With SevenNet-l3i5 (machine-learned potential), we obtain for Cu4MgSc (No. 216) (uniaxial [111] strain of +2%, laterally clamped) (remark: without LO-TO splitting) a highest zone-center phonon of 292 cm⁻¹.